{"compound": "low-density non-crystalline InGaZnO₄ (mass density 5.53 g/cm³)", "system": "Zn atom (bonded to 4 O; 2.56 Å from the defect) at interstitial H (charge +1; as a hydroxyl; nearest metals Ga at 2.3 Å, Zn at 2.6 Å, Zn at 2.7 Å, Ga at 2.9 Å and In at 3.1 Å)", "method": "DFT-r2SCAN", "remark": "such values missed their lab check; a learned potential made the glass", "⁶⁷Zn quadrupole coupling constant (C_Q) [MHz]": 27.1, "EFG asymmetry parameter η": 0.31}